First-principles data

Formula & Space group & System & Theory & Remark & Result \\
\hline
LaRhAsO(100) surface & P4/nmm & thickness t = 4.1 Å & AM05 & - & density of states within about 0.2 eV of the Fermi level 0.887 states/eV per atom \\
LaRhGe2(001) surface & Cmcm & thickness t = 6.5 Å & PBEsol & - & density of states within about 0.2 eV of the Fermi level 0.591 states/eV per atom \\
Ir2Cu3Al3(11-20) surface & P3m1 & thickness t = 10.4 Å & BEEF-vdW & - & density of states within about 0.2 eV of the Fermi level 0.419 states/eV per atom \\
NpFe2Si2 & I4/mmm & - & PBEsol+SOC & - & density of states within about 0.2 eV of the Fermi level 1.622 states/eV per atom; largest spin moment on one atom 2.551 μB; largest orbital moment on one atom, in size 2.929 μB \\
Sc2MnFeCGe2 & Cm & (010) surface, 5.5 Å film & HSE06 & - & density of states within about 0.2 eV of the Fermi level 0.342 states/eV per atom; spin polarisation near the Fermi level 36.72 %; largest spin moment on one atom 3.000 μB \\
YIrBi(10-10) surface & P-62m & thickness t = 19.7 Å & MS0 & - & density of states within about 0.2 eV of the Fermi level 0.521 states/eV per atom \\
TiNi8(100) surface & I4/mmm & thickness t = 3.7 Å & PBEsol+SOC & - & density of states within about 0.2 eV of the Fermi level 1.660 states/eV per atom; largest spin moment on one atom 0.684 μB; largest orbital moment on one atom, in size 0.051 μB \\
AlB2-type ScB2 & P6/mmm & (10-11) surface, 4.3 Å film & HSE06 & - & density of states within about 0.2 eV of the Fermi level 0.336 states/eV per atom \\
CaZn3Ga(100) surface & I4mm & thickness t = 6.3 Å & HISS & - & density of states within about 0.2 eV of the Fermi level 0.412 states/eV per atom \\
Au3Ag3In2(11-20) surface & P3m1 & thickness t = 4.4 Å & PBEsol & doubtful & density of states within about 0.2 eV of the Fermi level 0.421 states/eV per atom \\
VWSn & I4/mmm & - & PBEsol & - & density of states within about 0.2 eV of the Fermi level 0.952 states/eV per atom; shear modulus (Hill average) 64.16 GPa; Young's modulus (Hill average) 169.2 GPa; elastic constant C11 237.7 GPa; elastic constant C12 117.5 GPa; elastic constant C13 115.4 GPa \\
RhPdBi4(101) surface & P4/mmm & thickness t = 7.7 Å & HSE12s & - & density of states within about 0.2 eV of the Fermi level 0.442 states/eV per atom \\
NbGe & P213 & - & PBEsol & - & density of states within about 0.2 eV of the Fermi level 0.522 states/eV per atom \\
ordered CaSnAs0.5P0.5 & - & film with its surfaces parallel to the (110) planes, ca. 12 Å thick & LDA & - & density of states within about 0.2 eV of the Fermi level 0.287 states/eV per atom \\
In2B2As3Sb & Cm & (010) surface, 5.6 Å film & PBEsol & - & density of states within about 0.2 eV of the Fermi level 0.368 states/eV per atom \\
Y4SiAs2Se(100) surface & I-4m2 & thickness t = 5.7 Å & PBEsol & - & density of states within about 0.2 eV of the Fermi level 0.095 states/eV per atom \\